First-principles data

compound; space group; theory; remark; result
LuHI; R-3m, #166; r2SCAN; doubtful: the average over energy may be far from the value at the Fermi level itself, and can even change the other way; average DOS within approximately ±0.2 eV of the Fermi level 0.201 states/eV per atom
MoPtAl2; P4/mmm; PBEsol; -; "average DOS within approximately ±0.2 eV of the Fermi level 0.660 states/eV per atom; average electron speed at the Fermi level 3.665 10⁵ m/s; isotropic Poisson ratio (VRH) 0.345; longitudinal sound velocity vl (polycrystalline) 5.351 km/s; transverse sound velocity vt of the polycrystalline aggregate 2.601 km/s; ΘD (elastic) 357.3 K"
Hg4SSe2Te; C2/m; r2SCAN+SOC; -; average DOS within approximately ±0.2 eV of the Fermi level 0.388 states/eV per atom
WRh2Al3; P4/mmm, #123; LDA; -; average DOS within approximately ±0.2 eV of the Fermi level 0.641 states/eV per atom